r2SCAN gives an O atom (bonded to 1 In and 2 Ga; 3.81 Å from the defect) at an O vacancy holding two H (charge +2; as one H on metal and a hydroxyl; the missing O was bonded to 2 Ga and 1 Zn; nearest metals Ga at 1.8 Å, Ga at 1.9 Å, Zn at 2.1 Å, Ga at 2.5 Å and Ga at 3.7 Å) in amorphous oxide with a metal composition of In:Ga:Zn = 2:1:1 (remark: not checked against measurements; a learned potential made the glass; without the cell's charged background, about 0.2 eV higher per unit of positive charge; with the core hole its sign may differ) an initial-state chemical shift of the O 1s binding energy from its mean in the defect-free film of 0.46 eV and an initial-state O 1s core-level binding energy shift relative to the same atom in the defect-free structure of 0.24 eV.

rev-vdW-DF2//r2SCAN+rVV10 gives the reaction InCp → In* + C5H5* (InCp = (cyclopentadienyl)indium) on a-Al$_2$O$_3$ (7.2 OH/nm²) (1.11 nm² cell) (remark: not checked against measurements; one patch of a glass that a learned potential made; other bonds change too; the slab has a lower form) a ΔE, separated reactants → adsorbed products of 0.11 eV.

transition-state theory on CCSD(T)//PBE0-D3(BJ) gives the gas-phase reaction TiH(NEtMe)3 → Ti(NEtMe)2 + HNEtMe (remark: not checked against measurements; the saddle lies below the separated products; the products need a change of spin) a base-10 logarithm of the high-pressure limiting rate constant (in s⁻¹) at 200 °C of -9.1, a base-10 logarithm of the high-pressure limiting rate constant (in s⁻¹) at 300 °C of -4.8 and a base-10 logarithm of the high-pressure limiting rate constant (in s⁻¹) at 400 °C of -2.1.

PBEsol ΔSCF on r2SCAN+rVV10 geometries predicts that a C atom (bonded to 2 H and C, and to Ga of the surface) of intact adsorbed (3-dimethylaminopropyl)dimethylindium on bare amorphous InGaZnO4 (coverage 0.86 per nm²) (remark: not checked against measurements; one small patch, and a learned potential made the glass; partly dissociated, with a bond stretched by over 18%; at best metastable, as a reacted form is lower) has a core-level C 1s binding-energy shift (relative to C bonded to 2 H, C and In in gaseous InMe2(dmp)) of 0.40 eV.

r2SCAN gives an In atom (neighbours O at 2.10, 2.12, 2.14, 2.20, 2.23 and 2.27 Å; nearest metal In at 3.07 Å; 4.95 Å from the defect) at an O vacancy (charge +1; the missing O was bonded to 1 Ga and 3 Zn; nearest metals Ga at 1.6 Å, Zn at 2.0 Å, Zn at 2.1 Å, Zn at 2.3 Å and Zn at 3.3 Å) in amorphous oxide with a metal composition of In:Ga:Zn = 1:1:2 (remark: a learned potential made the glass; this form is never the stable one in HSE06) a l = 0 component of the spin population in the atom's PAW augmentation sphere of 0.002 electrons, an atomic p spin population (PAW sphere) of 0.001 electrons and a d-projected spin population within the atomic PAW sphere of 0.001 electrons.

transition-state theory on r2SCAN+rVV10 (no better than guessing on published processes) gives the initial uptake of bis(cyclopentadienyl)ruthenium after the inhibitor 3-hexyne (100 Pa; a layer with a one-molecule gap in each cell wherever it stays) on bare Ru(0001) surface relative to amorphous SiO$_2$ with 4.1 OH nm⁻² (precursor at 10 Pa) (remark: this method missed its lab check on sticking probabilities; first steps on ideal surfaces, not a film's selectivity; one patch of a glass that a learned potential made; the slab has a lower form; this approach missed its lab check on selectivity; uptake on Ru(0001) is rough) a lg of the substrate-to-substrate uptake rate ratio, Ru(0001) divided by SiO$_2$, T = 150 °C of 8.4, a lg of the substrate-to-substrate uptake rate ratio, Ru(0001) divided by SiO$_2$, T = 250 °C of 5.9 and a lg of the substrate-to-substrate uptake rate ratio, Ru(0001) divided by SiO$_2$, T = 350 °C of 4.2.

ωB97M-V//ωB97X-D3(BJ) predicts that gaseous GaH2I (name: dihydridoiodogallium) (remark: not checked against measurements) has an IP_ad of 9.21 eV and an electron affinity E(optimized neutral) − E(optimized anion) of 0.95 eV.

r2SCAN molecular dynamics predicts that one impact of a neutral 36 eV Ar atom on (0001) surface of graphite (incident along the normal, on a line that passes 0.08 Å from C at the top and 1.36 Å from C at the top, slab at 0 K) (remark: one trajectory, not a mean) has a maximum penetration depth of Ar below the topmost surface atom (negative if above it) of -0.38 Å, a closest-approach distance r$_{min}$ of the projectile to any carbon atom of 1.37 Å and a highest recoil energy among the slab's carbon atoms of 7.64 eV.

HSE06 on r2SCAN geometries gives an In atom (bonded to 6 O; 2.61 Å from the defect) at interstitial H (charge -1; as a hydroxyl; nearest metals In at 2.5 Å, In at 2.6 Å, In at 2.7 Å, Zn at 2.8 Å and In at 2.8 Å) in amorphous In-Ga-Zn oxide (In:Ga:Zn = 3:1:1) (remark: such values missed their lab check, which had only other elements; a learned potential made the glass; metals trap two of the electrons, and in HSE06 such forms are almost never as stable as charge +1; includes a lasting rearrangement of the glass) a ¹¹⁵In NMR quadrupolar coupling parameter C_Q of 225 MHz.

transition-state theory on rev-vdW-DF2//r2SCAN+rVV10 gives the reaction Ru(PhEt)(Et-chd) → Ru(PhEt)* + Et-chd (Ru(PhEt)(Et-chd) = (1-ethyl-1,4-cyclohexadiene)(ethylbenzene)ruthenium) at a full inhibitor layer of bis(dimethylamino)dimethylsilane (bound by SiMe2(NMe2)2 + H* → SiC4H12N* + C2H7N; 2.1 per nm²) on a-SiO$_2$ (4.1 OH/nm²) (1.45 nm² cell, gas at 10 Pa) (remark: not checked against measurements; a spectator ligand has slipped on or left its metal; from a constrained structure, not a true saddle; one patch of a glass that a learned potential made; other bonds change too; the slab has a lower form; the true top may be higher; with estimated vibrations) a common logarithm of the net per-site reaction rate in s⁻¹ at 150 °C, competition from other reactions ignored of -30.5, a common logarithm of the net per-site reaction rate in s⁻¹ at 250 °C, competition from other reactions ignored of -25.1 and a common logarithm of the net per-site reaction rate in s⁻¹ at 350 °C, competition from other reactions ignored of -21.4.

r2SCAN predicts that hafnium dioxide in P2$_1$/c (baddeleyite structure, axes a < b < c, β = 100°) has a Bader charge of O (on the site beside 3 Hf) of -1.30 e, a Bader charge of O (on the site beside 4 Hf and 2 O) of -1.36 e and a Bader charge of Hf (on the site beside 7 O) of 2.66 e.

PBEsol gives an ordered alloy with As on 1 of 32 Si sites in Si in Fd-3m (neutral Si31As cell of symmetry I-43m, in shear on (111) along [11-2], other stresses relaxed) a Cauchy shear stress τ under 21% shear deformation of 5.95 GPa, a Cauchy shear stress τ under 24.5% shear deformation of 6.37 GPa, a Cauchy shear stress τ under 25.9% shear deformation of 6.42 GPa, a Cauchy shear stress τ under 28% shear deformation of 6.32 GPa and a Cauchy shear stress τ under 31.5% shear deformation of 6.17 GPa.

RPBE on rescaled r2SCAN geometries gives an unsupported 0.61-nm-thick nanosheet with (100) faces, made of scandium trialuminide in Pm$\bar{3}$m (3 atomic layers, both faces Al-terminated, with 6 H atoms/nm² adsorbed in an ordered layer on the top face, 300 K, current along [010]) (remark: not checked against measurements) a ballistic-limit G/W (chemical potential shift Δμ = -0.2 eV) of 5.82 G₀/nm, a ballistic-limit G/W (chemical potential shift Δμ = -0.1 eV) of 5.60 G₀/nm, a ballistic-limit G/W (chemical potential shift Δμ = +0.1 eV) of 5.02 G₀/nm and a ballistic-limit G/W (chemical potential shift Δμ = +0.2 eV) of 4.62 G₀/nm.

r2SCAN gives Cu on the Ni site at the (101) twin boundary in MnP-type NiSi (substituting on the most compressed Ni site, one solute atom per 1.01 nm²) (remark: not checked against measurements) an E$_{seg}$ relative to a substitutional site in bulk NiSi (negative if bound) of -0.12 eV.

PBEsol on rescaled r2SCAN geometries predicts that a free-standing [100] NW (diameter 0.46 nm) of nickel monoaluminide in Pm$\bar{3}$m (4 atoms per repeat, as Al2Ni2) (remark: not checked against measurements; the relaxation wasn't fully converged) has an energy per atom relative to the bulk crystal at 0 K of 1.604 eV/atom and an excess energy per unit nominal surface area at 0 K of 2.50 J m⁻².

HSE06 on r2SCAN geometries gives an In atom (neighbours O at 2.04, 2.10, 2.15, 2.16 and 2.20 Å; nearest metal Ga at 3.01 Å; 3.77 Å from the defect) at an O vacancy (charge +1; the missing O was bonded to 1 Ga and 3 Zn; nearest metals Zn at 1.8 Å, Zn at 1.8 Å, Zn at 2.1 Å, Ga at 2.7 Å and In at 3.5 Å) in amorphous In-Ga-Zn oxide (In:Ga:Zn = 1:2:1) (remark: a learned potential made the glass; it may ionize in a larger cell; this form is never the stable one in HSE06) a l = 0 component of the spin population in the atom's PAW augmentation sphere of 0.003 electrons, an atomic p spin population (PAW sphere) of 0.000 electrons and a d-projected spin population within the atomic PAW sphere of 0.000 electrons.

transition-state theory on r2SCAN+rVV10 predicts that the reaction Si-N + H2O → Si-OH + H-N of one molecule with one Si-N bond in a-SiBCN containing 8 at.% H (Si$_{28}$B$_{24}$N$_{54}$C$_8$H$_{10}$ cell) (at one 1.72 Å bond picked as typical, with the attacked Si bonded to 3 N and 1 C, and the leaving N to 1 B and 2 Si at angles of 108° and 117° to the bond) (remark: not checked against measurements; the glass is a bond-switching model; other bonds change too; this glass's gap and easiest reactions may be those of defects; may be several orders of magnitude too high; the attacked bond doesn't fully break; no tunnelling or back reaction) has a lg r at 25 °C (reaction frequency r per bond in s⁻¹, gas uptake equilibrated at 1 bar) of -49.3.

B2GP-PLYP-D3(BJ)//ωB97X-D3(BJ) predicts that the gas-phase dissociation NiCl(NH2) → NiCl + NH2 (remark: not checked against measurements; spin-contaminated; an electronic state is unsure) has an energy required to break the bond at T = 0 K of 3.61 eV.

scalar-relativistic r2SCAN predicts that an isolated pair of neutral N and Sc atoms (lowest electronic state found, classical scattering by the repulsive part of the potential, N striking Sc at rest, by laboratory energy) (remark: not checked against measurements; the basis may hold a barely bound electron too tightly) has a S$_n$ at 393 eV of 166 eV Å², a S$_n$ at 1312 eV of 247 eV Å² and a S$_n$ at 3935 eV of 294 eV Å².

optB88-vdW//rev-vdW-DF2 predicts that the reaction ZrCl* → Zr* + Cl* on Si-terminated ZrSi2(021) (axes c < a < b) (remark: this method puts whole depositions too far uphill) has a Δ$_r$E for separately adsorbed species of 0.72 eV.

harmonic transition-state theory on RPBE//rev-vdW-DF2 gives *C$_2$H$_4$ → *CH$_2$CH + *H on the N/Ti-terminated TiN(100) facet (remark: the reactant is unbound in this method, so this means little) a log10 of the forward rate coefficient in s⁻¹ at 200 °C of -1.0, a log10 of the forward rate coefficient in s⁻¹ at 300 °C of 1.3 and a log10 of the forward rate coefficient in s⁻¹ at 400 °C of 2.9.

ωB97M-V//ωB97X-D3(BJ) predicts that gaseous HfCpF (name: (cyclopentadienyl)fluorohafnium) (remark: spin-contaminated) has a GS spin multiplicity of 1.

B3LYP-D4/C-PCM with 12 explicit outer waters gives [MoO$_2$(C$_2$H$_4$NO$_2$)(OH)(H$_2$O)] in water (octahedral, singlet, ligand bound by 1 amine N and 1 carboxyl O; ligand, in any protonation state: glycinate) a n$_{HB}$ accepted from outer-shell waters of 6.

HSE06 (relaxed in HSE06) predicts that O interstitial in amorphous In-Ga-Zn-O (In:Ga:Zn = 4:1:1) (at a site where it rests at charge 0 as a peroxide ion, with O bonded to Ga at 1.89 Å, In at 2.26 Å, and O bonded to Zn at 1.98 Å, In at 2.21 Å, Ga at 2.21 Å) (remark: a learned potential made the glass; not checked against measurements, and a related check on crystals missed; the RPA puts such levels lower in energy; one site in one model; includes a lasting rearrangement of the glass) has a trap depth E$_c$ − E$_t$ (0/2-) of 1.08 eV.